LaPtI (P4/nmm) by DFT (PBE) => magnetic moment 0.00 μB per atom
SrPt3B (Fd-3m), no spin by r2SCAN meta-GGA => heat of formation -0.41 eV per atom
IrPS (P213) by DFT (PBE) => bulk modulus 191 GPa
RaFe2Se4 (I4/m) by r2SCAN+rVV10 => crystal density 5.98 g/cc, energy relative to competing phases -79 meV per atom, cohesion energy 4.20 eV per atom
Na2LiBiO4 (P2/c) by r2SCAN meta-GGA => magnetic moment 0.00 μB per atom
CrHfS3 (Pna21) by r2SCAN meta-GGA => maximum atomic magnetic moment μ_max 3.35 μ_B, spontaneous magnetization 0.00 T, magnetic energy difference ΔE = E_other − EFM (lowest-energy other order) -14 meV per magnetic atom
La5B2N6 (C2/m) by DFT (PBE) => heat of formation -1.31 eV per atom
RbBaHfTaO6 (F-43m) by HSE06 hybrid DFT => calculated bandgap 4.32 eV
MoSiO4 (C2/m) by r2SCAN meta-GGA => bulk modulus 204 GPa
CrCo2B4 (Immm) by DFT (PBE) => V/N 7.7 Å^3/atom
V2OsSi (P42/mmc) by r2SCAN meta-GGA => V/N 12.9 Å^3/atom
arsenic telluride (As2Te3) (C2/m) by rev-vdW-DF2 => heat of formation 0.04 eV per atom; vs experiment: As2Te3 (monoclinic, C2/m): formation enthalpy -37.7 kJ/mol (298.15 K)
BeB7 (Cm) by r2SCAN+rVV10 => V/N 7.3 Å^3/atom
antifluorite potassium hexachloroplatinate by HSE06, on r2SCAN+rVV10's cells => pressure coefficient of the HSE06 band gap -94.1 meV per GPa
CdInGaTe4 (I-4) by HSE06 hybrid DFT => calculated min. direct gap 1.80 eV, crystal density 5.58 g/cc, energy relative to competing phases -1 meV per atom
RaAg4Sn2Sb2 (I4/mmm) by r2SCAN+rVV10 => heat of formation -0.20 eV per atom
Cs5Co2F12 (P4/m) by r2SCAN+U => crystal density 4.27 g/cc, energy relative to competing phases 14 meV per atom
ordered Rb0.5Li1.5S (P-3m1) by r2SCAN+rVV10 => V/N 19.0 Å^3/atom
lithium gallium hydride (LiGaH4) (Cmcm) by r2SCAN meta-GGA => V/N 10.7 Å^3/atom
Cs5V2As4 (I222) by r2SCAN+rVV10 => V/N 37.6 Å^3/atom
Eu2InTaO6 (P21/c) by r2SCAN meta-GGA => calculated min. direct gap 0.48 eV
LiCo2F6 (P312) by r2SCAN+U => crystal density 4.22 g/cc, energy relative to competing phases 22 meV per atom
Mn3Sb2As (P63/mmc) by r2SCAN meta-GGA => heat of formation -0.27 eV per atom
Au2Ga3 (P63/mmc) by r2SCAN meta-GGA => crystal density 10.67 g/cc, energy relative to competing phases 1 meV per atom, cohesion energy 3.29 eV per atom, Fermi-level density of states 0.27 per eV per atom
Sr2Eu2P2O (I4/mmm) by r2SCAN+rVV10 => heat of formation -1.85 eV per atom
RbCuMnS2 (I-4m2) by r2SCAN meta-GGA => V/N 21.4 Å^3/atom
K3O(N3) (P4/mbm) by r2SCAN+rVV10 => crystal density 2.15 g/cc, energy relative to competing phases 38 meV per atom, cohesion energy 3.48 eV per atom
Ta2CrB6 (P6/mmm) by r2SCAN meta-GGA => shear elastic modulus 210.9 GPa, tensile modulus 504 GPa
Cr2SbPSe6 (Pmn21) by DFT (PBE) => crystal density 5.03 g/cc, energy relative to competing phases 41 meV per atom, cohesion energy 3.34 eV per atom
Sc2CoNi3Si4 (P-4m2) by r2SCAN meta-GGA => shear elastic modulus 75 GPa, tensile modulus 193 GPa
double perovskite Ba2MnMoO6 by r2SCAN meta-GGA => crystal density 6.32 g/cc, energy relative to competing phases -21 meV per atom, cohesion energy 5.68 eV per atom
Na2LaSbSe4 (P2/m) by r2SCAN+rVV10 => heat of formation -1.36 eV per atom